First-principles data

Crystal; Space group; Functional; Density of electronic states at ε_F [per eV per atom]
Y6Mg23Ru; Fm-3m; r²SCAN; 0.67
intermetallic YRh2Ga; P4/mmm; r²SCAN; 0.18
yttrium palladium indium germanide (Y3PdIn3Ge2); P-62m; r²SCAN; 0.43
bismuth platinum telluride (BiPt2Te2); P63/mmc; r2SCAN+rVV10; 0.41
strontium iridium palladium germanide (SrIrPdGe2); P4/nmm; r²SCAN; 0.54
intermetallic V5Fe6Al; Immm; r²SCAN; 0.90
intermetallic TiRuPt; Cm; r²SCAN; 0.57
Ba2Ta5O9; P4/mmm; r²SCAN; 0.13
calcium scandium selenide (Ca4ScSe5); I4/mmm; r2SCAN+rVV10; 0.22
ordered W1.5Mo1.5Al; R32; r²SCAN; 0.44
intermetallic Ta5W4Pt; P4/mmm; r²SCAN; 0.57
intermetallic CrRh5Pt6; Immm; r²SCAN; 1.29
calcium iridate; R-3c; r²SCAN; 0.32
scandium copper antimonide (Sc2CuSb4); P-4m2; r²SCAN; 0.37
Y7Ni16; I-42m; r²SCAN; 0.82
ruthenium diselenide; C2/m; r2SCAN+rVV10; 0.042
Zr6O; Pnma; r²SCAN; 0.79
intermetallic Sr2Ca3Au4; P21/c; r²SCAN; 0.51
yttrium palladium sulfide (Y4PdS3); Cmmm; r²SCAN; 0.43
tantalum iron silicide (Ta2Fe3Si); P63/mmc; r²SCAN; 0.98
intermetallic Ba3Pt2; R-3c; r²SCAN; 0.52
intermetallic La2IrGa10; I4/mmm; r²SCAN; 0.29
intermetallic LaMg6Ni6; Immm; r²SCAN; 0.46
intermetallic Ba2Au4In2Ga; I4/mmm; r²SCAN; 0.43
Y4Co2In5; P2/m; r²SCAN; 0.52
Rb5Ce2Cl12; C2/m; r2SCAN+U; 0.58
HfBe5; P6/mmm; r²SCAN; 0.25
intermetallic TiNi2Pd; P4/mmm; r²SCAN; 0.23
intermetallic La2AgSn8; P4/mmm; r²SCAN; 0.48
intermetallic Ba3Pt2Zn4; C2/m; r²SCAN; 0.61
Y2NbIr4Si3; P-4m2; r²SCAN; 0.57
intermetallic Sc2NiPd; P4/mmm; r²SCAN; 0.61